## amorphous phase of In-Ga-Zn-O with 2:1:1 cation stoichiometry, O atom (of those within 4 Å) whose 1s level changes most at an O vacancy (charge +2)
r2SCAN with a full core hole results
remark: such values missed their lab check; a learned potential made the glass; some sites aren't minima in HSE06; some sites include a lasting rearrangement of the glass
centroid energy Ec of the O K-edge X-ray absorption spectrum (integration window 528–548 eV, 1 eV broadening, measured ZnO peak as energy calibrant, largest value for 16 sites): 539.03 eV
O K-edge NEXAFS centroid variability between sites (1 SD, n = 16): 0.31 eV
site-averaged O K-edge onset shift ΔE_onset (16 sites, relative to the same atom in the defect-free cell): -0.13 eV
lowest value over 16 sites of the oxygen K-edge X-ray absorption onset shift, referenced to the same atom without the defect: -1.05 eV
O K-edge XANES onset shift vs. the same atom without the defect (max of 16 sites): 0.41 eV
1σ scatter of the energy shift of the O K-edge XAS onset over 16 sites: 0.38 eV